Simulation summary

Mn diffusion along the coincidence interface of Ru(0001) with β-Si3N4(0001) (matched at 25:3 surface cells, rotated by 30°, Si3N4 strained by 2.6% and 2.6%) was studied in RPBE (remark: the same calculation in r2SCAN missed its lab check; an idealized interface), where its migration barrier of the pair of substitutional Mn and a vacancy on Ru sites (along [2-1-10]) equals 2.02 eV, its migration barrier of the pair of substitutional Mn and a vacancy on Ru sites (along [01-10]) equals 2.02 eV, its migration barrier of the Mn interstitial or interstitialcy (along [2-1-10]) equals 2.20 eV and its migration barrier of the Mn interstitial or interstitialcy (along [01-10]) equals 2.20 eV.